r2SCAN gives the 11 O atoms (those within 4 Å of the defect) at an O vacancy holding one H (charge +1; as H on metal; the missing O was bonded to 2 Ga and 1 Zn; nearest metals Ga at 1.8 Å, Zn at 1.8 Å, Ga at 2.9 Å, Zn at 3.8 Å and Ga at 3.9 Å) in amorphous InGaZnO4 (remark: not checked against measurements; a learned potential made the glass; without the cell's charged background, about 0.2 eV higher per unit of positive charge) a mean O 1s ΔBE (initial state, same atoms, defective minus defect-free) of 0.12 eV.